Calculated properties

formula & space group & system & method & DOS near E$_{F}$ (about ±0.2 eV) [states/eV per atom] \\
\hline
tetragonal Ni$_{4}$Zn$_{3}$Ge(100) surface & I4/mmm, No. 139 & 9.6 Å film & HISS & 0.363 \\